First-principles data

When In5GaAs3Sb3 (space group Pmm2, orthorhombic) (+1.5% biaxial strain in the (100) plane, other dimensions held) is calculated with mBEEF, the calculated band gap is 0.00 eV.
When Au2AlInO4 (space group R-3m, rhombohedral) is calculated with r2SCAN, the mass density is 9.680 g cm⁻³, the mean nearest-neighbour distance is 2.051 Å, the cell parameter a is 3.094 Å, the lattice parameter c is 37.23 Å and the average nearest-neighbor distance at the 6-coordinate In site is 2.129 Å.